Calculated properties

1. GeSi₂C₂Sn (space group Imm2): r²SCAN+rVV10 (remark: doubtful: it includes the strain energy of another functional's geometry) E_form 0.19 eV per atom
2. SrCaZrTiO₆ (space group P4/n): WC (remark: doubtful: it includes the strain energy of another functional's geometry) E_form -3.43 eV per atom
3. HfSnSO (space group P3m1): LDA E_form -1.75 eV per atom
4. BiAsSe₂Te (space group R3m): r²SCAN+D3(BJ) (remark: doubtful: it includes the strain energy of another functional's geometry) E_form -0.15 eV per atom
5. AuCu3-type YIn3 (space group Pm-3m): LDA E_form -0.54 eV per atom
6. AuInSe₂ (space group P3m1): PBEsol E_form -0.21 eV per atom
7. Pt₃IrAl₄ (space group R3): LAK (remark: doubtful: it includes the strain energy of another functional's geometry) E_form -1.02 eV per atom
8. TiMoAgCu2 (space group I4mm): LDA (remark: doubtful: it includes the strain energy of another functional's geometry) E_form 0.16 eV per atom
9. cubic titanium(IV) carbide: optB86b-vdW E_form -0.95 eV per atom; vs expt.: formation enthalpy = -0.952 eV/atom (298 K, composition close to stoichiometric)
10. WRe₃O₁₂ (space group Pmm2): PBEsol (remark: doubtful: it includes the strain energy of another functional's geometry) E_form -1.66 eV per atom
11. TaPF (space group Cmmm): PBEsol E_form -1.05 eV per atom
12. ordered Hf₀.₅Ti₀.₅N (space group C2/m): r2SCAN E_form -1.89 eV per atom